When the (112) surface plane of PbO (Imma) is calculated with r²SCAN (remark: perhaps lowered by a distortion), the surface energy is 0.19 J/m².
When the (11-22) surface plane of SrAlSi (P-6m2) is calculated with r²SCAN, the surface energy is 0.84 J/m².
When the (11-1) surface plane of Ba2MnO3 (C2/c) is calculated with r2SCAN+U, the surface energy is 0.75 J/m².
We ran r2SCAN+rVV10 on the (001) surface of IrOsSbTeSeS (P21) and found that its surface energy is 1.21 J/m².